## gaseous MoCl2⁺, cation of: molybdenum dichloride
ωB97M-V//ωB97X-D3(BJ) results
ground state multiplicity M: 4

## gaseous TiF3(NH3)⁻, in loosely held pieces, anion of: amminetrifluorotitanium
ωB97M-V//ωB97X-D3(BJ) results
remark: a ground state's spin is unsure; spin-contaminated
ground state multiplicity M: 1

## gaseous TiF3
ωB97M-V//PBE0-D3(BJ) results
electronic ground-state spin multiplicity: 2

## gaseous MoHCp(CO)3
ωB97M-V//PBE0-D3(BJ) results
electronic ground-state spin multiplicity: 1

## gaseous Ti(NH2)2(NMe2)⁺, cation of: diamido(dimethylamido)titanium
ωB97M-V//ωB97X-D3(BJ) results
ground state multiplicity M: 1

## gaseous Cu(OH)
ωB97M-V//PBE0-D3(BJ) results
electronic ground-state spin multiplicity: 1

## gaseous RhF6
ωB97M-V//PBE0-D3(BJ) results
electronic ground-state spin multiplicity: 4

## gaseous Ge(tfac)2, tfac: trifluoroacetylacetonato
ωB97M-V//PBE0-D3(BJ) results
electronic ground-state spin multiplicity: 1

## gaseous SbS2⁻, anion of: antimony disulfide
ωB97M-V//ωB97X-D3(BJ) results
ground state multiplicity M: 1

## gaseous Mo(O2CH)2⁻, rearranged, anion of: bis(formato)molybdenum
ωB97M-V//ωB97X-D3(BJ) results
remark: a ground state's spin is unsure
ground state multiplicity M: 6

## gaseous MoCp(allyl)(CO)2
ωB97M-V//PBE0-D3(BJ) results
electronic ground-state spin multiplicity: 1

## gaseous CoCp2
ωB97M-V//ωB97X-D3(BJ) results
multiplicity of the most stable spin state: 2